First-principles data

1. Ca5Ga2N4 (space group Cmce), at 600 K: r²SCAN median mean free path of heat-carrying phonons 17 nm, median speed of heat-carrying phonons 3.4 km s⁻¹, median relaxation time τ of the heat carriers 5.0 ps
2. monoclinic Ni(VO)2(PO4)2 (space group P21/c, #14), T = 600 K: r2SCAN+U median mean free path of heat-carrying phonons 16 nm, median speed of heat-carrying phonons 3.6 km s⁻¹, median relaxation time τ of the heat carriers 3.8 ps
3. monoclinic MnTeSe4 (space group C2/m, #12), T = 300 K: r2SCAN+rVV10 median mean free path of heat-carrying phonons 30 nm, median speed of heat-carrying phonons 2.0 km s⁻¹, median relaxation time τ of the heat carriers 12 ps
4. trigonal Th2PON (space group P3m1, #156), T = 300 K: r²SCAN median mean free path of heat-carrying phonons 83 nm, median speed of heat-carrying phonons 2.5 km s⁻¹, median relaxation time τ of the heat carriers 32 ps